First-principles data

Compound  System  Functional  Remark  Result
the reaction Ni(EtCp)2* → Ni(cyclo[C(CHCH3)CHCHCHCH])(EtCp)* + H* on Al/Ni-terminated NiAl(110) precovered with 12.2 Al per nm²  1.64 nm² cell  harmonic transition-state theory on optB88-vdW//rev-vdW-DF2  the same calculation in rev-vdW-DF2 missed its lab check on clean surfaces' barriers; may be too fast, as any rise to the separated fragments isn't counted  log10 of the forward rate constant in s⁻¹ (200 °C) 2.0; log10 of the forward rate constant in s⁻¹ (300 °C) 4.0; log10 of the forward rate constant in s⁻¹ (400 °C) 5.3; log10 of the reaction probability per collision from the gas (300 °C) -1.4
H-transfer step from adsorbed CHCHCHCCCHO to the Ir(211) surface, CHCHCHCCCHO* → CCHCHCCCHO* + H*  -  harmonic transition-state theory on r²SCAN+rVV10//rev-vdW-DF2  the same calculation in rev-vdW-DF2 missed its lab check on barriers  log10 of the forward rate constant in s⁻¹ (200 °C) 9.1; log10 of the forward rate constant in s⁻¹ (300 °C) 9.9; log10 of the forward rate constant in s⁻¹ (400 °C) 10.4; log10 of the backward rate constant in s⁻¹ (300 °C, per site at unit coverages) 4.3